ωB97M-V/SMD//B3LYP-D4 run on second intermediate in the aqueous cleavage of the Ge-O bond of Ge(OH)3-OH by H2O2 (keeping its O-O bond), 3 further explicit waters, etchant at 1 mol/L, associative path; at this point: adduct finished: Ge-O WBO (bond to leaving group) = 0.74, q_IAO(leaving O) = -0.88 e
ωB97M-V/SMD//B3LYP-D4 run on third transition state (TS3) in the aqueous cleavage of the Ge-O bond of Ge(OH)-OGeOH, a cluster model of GeO, by F⁻, 3 further explicit waters, etchant at 1 mol/L, associative path; at this point: 2 H transfers finished: Ge-O WBO (bond to leaving group) = 0.53, net atomic charge of the germanium centre from intrinsic atomic orbitals = 0.80 e, q_IAO(leaving O) = -0.83 e
ωB97M-V/SMD//B3LYP-D4 run on the third intermediate in the aqueous cleavage of the Ge-O bond of Ge(OH)F2-OSiH3 (a cluster model of SiGe's oxide) by water, 3 further explicit waters, in pure water, associative path; at this point: adduct finished: Ge-O WBO (bond to leaving group) = 0.54, net atomic charge of the germanium centre from intrinsic atomic orbitals = 1.76 e, q_IAO(leaving O) = -0.95 e
ωB97M-V/SMD//B3LYP-D4 run on the first intermediate in the aqueous cleavage of the Ge-O bond of Ge(OGeH3)(OH)2-OGeH3 (a cluster model of GeO2) by acid hydrolysis with H3O⁺, 3 further explicit waters, etchant at 1 mol/L, associative path; at this point: adduct finished: Ge-O WBO (bond to leaving group) = 0.45, net atomic charge of the germanium centre from intrinsic atomic orbitals = 1.73 e, q_IAO(leaving O) = -0.77 e
ωB97M-V/SMD//B3LYP-D4 run on first transition state (TS1) for HF2⁻ attack on Ge(OGeH3)(OH)2-OGeH3 (a cluster representing GeO2) leading to Ge–O bond rupture in water, 3 further explicit waters, etchant at 1 mol/L, associative path; at this point: Ge-F forms finished: Ge-O WBO (bond to leaving group) = 0.71, net atomic charge of the germanium centre from intrinsic atomic orbitals = 1.73 e, q_IAO(leaving O) = -0.93 e, Wiberg bond order (WBO) of the forming germanium–fluorine bond = 0.16
ωB97M-V/SMD//B3LYP-D4 run on second transition state (TS2) on the pathway in which HF2⁻ attacks Ge(OH)3-OGe(OH)3 (a cluster representing GeO2) in water and breaks its Ge–O bond, 1 further explicit water, etchant at 1 mol/L, associative path; at this point: H transfer finished: Ge-O WBO (bond to leaving group) = 0.43, net atomic charge of the germanium centre from intrinsic atomic orbitals = 1.77 e, q_IAO(leaving O) = -0.87 e
ωB97M-V/SMD//B3LYP-D4 run on second intermediate of the Ge(OH)3–OGe(OH)3 cluster (modelling GeO2) during hydrolytic cleavage of its Ge–O bond in water, 6 further explicit waters, in pure water, associative path; at this point: adduct finished: Ge-O WBO (bond to leaving group) = 0.50, net atomic charge of the germanium centre from intrinsic atomic orbitals = 1.72 e, q_IAO(leaving O) = -0.92 e
ωB97M-V/SMD//B3LYP-D4 run on second transition state in the aqueous cleavage of the Ge-O bond of Ge(OH)3-OH by HF with H3O⁺, 3 further explicit waters, etchant at 1 mol/L, its parts already together, associative path; at this point: Ge-O breaks finished: Ge-O WBO (bond to leaving group) = 0.09, net atomic charge of the germanium centre from intrinsic atomic orbitals = 1.83 e, q_IAO(leaving O) = -0.77 e